Simulation summary

formula	space group	case	method	remark	result
the gas-phase reaction Cu4Cl4 → 4 CuCl	-	-	r2SCAN+rVV10//PBE0-D3(BJ)	not checked against measurements	enthalpy change of dissociation at 298 K 848.0 kJ mol⁻¹
breakdown of MoO<sub>2</sub>(CH<sub>3</sub>)Br already adsorbed on molybdenum (321) into MoO<sub>2</sub>Br* and CH<sub>3</sub>*	-	-	harmonic transition-state theory on RPBE//rev-vdW-DF2	further bonds break past the saddle	log10 of the forward rate coefficient in s⁻¹ at 200 °C 9.2; log10 of the forward rate coefficient in s⁻¹ at 300 °C 9.8; log10 of the forward rate coefficient in s⁻¹ at 400 °C 10.3; log10 of the site-normalized backward rate constant in s⁻¹ at unit coverages, 300 °C 1.9
one W atom on free-standing monolayer 1H-MoTe2 with two Te vacancies, one in each face and as close as they can be	-	-	rev-vdW-DF2 on r2SCAN+rVV10 geometries	not checked against measurements; the top is a crossing of two electronic states; leaving the opening costs more	trans-sheet penetration energy barrier measured from the as-landed position 0.94 eV
the gas-phase protolysis ZrF4 + HCOOH → Zr(HCOO)F3 + HF	-	-	transition-state theory with Eckart tunneling on PBE0-D3(BJ)//ωB97X-D3(BJ)	the same calculation in ωB97M-V missed its lab check on rates; overstated, as the saddle lies below the reactants	log10 of the high-pressure-limit rate constant (cm³ molecule⁻¹ s⁻¹) at 100 °C -13.5; log10 of the high-pressure-limit rate constant (cm³ molecule⁻¹ s⁻¹) at 200 °C -13.6; log10 of the high-pressure-limit rate constant (cm³ molecule⁻¹ s⁻¹) at 300 °C -13.6; log10 of the high-pressure-limit rate constant (cm³ molecule⁻¹ s⁻¹) at 400 °C -13.6
ThSi2-type BaGe2	I41/amd	r2SCAN structure	r2SCAN + spin-orbit coupling + Boltzmann transport with a constant mean free path	not checked against measurements	three-axis-averaged transverse orbital Δρ/ρ(0) at Bℓ = 100 T nm (ℓ the mean free path) 3.2 %; three-axis-averaged transverse orbital Δρ/ρ(0) at Bℓ = 1000 T nm (ℓ the mean free path) 76 %; orbital magnetoresistance with field parallel to current (average of three axes, B times mean free path = 100 T nm) 1.5 %; orbital magnetoresistance with field parallel to current (average of three axes, B times mean free path = 1000 T nm) 26 %
gaseous ZnMeF	-	name: fluoro(methyl)zinc	ωB97M-V//ωB97X-D3(BJ)	-	vertical ionization energy 11.42 eV
the aqueous half-reaction [VCl(H2O)5]²⁺ + e⁻ ⇌ [VCl(H2O)5]⁺	-	-	PBE0-D3(BJ)/SMD//B3LYP-D4 with no outer waters and a literature proton hydration energy	the same calculation in ωB97M-V/SMD missed its lab check; the method's mean absolute error on like measurements is 0.38 V	E⁰ vs. standard hydrogen electrode 0.28 V
polar orthorhombic (Pca21) HfO<sub>2</sub> with Ti on 6.25% of the cation sites	-	-1% biaxially strained (001) film, disorder represented by a single Hf<sub>30</sub>Ti<sub>2</sub>O<sub>64</sub> SQS, concerted polarization flip along the tetragonal pathway	r²SCAN	the same calculation in r2SCAN+rVV10 missed its lab check; real films switch at far lower fields	intrinsic coercive field from max. dE/dP along the path, forward switching 16.3 MV/cm; backward-switching intrinsic E<sub>c</sub>, from the steepest gradient of the energy–polarization path 19.2 MV/cm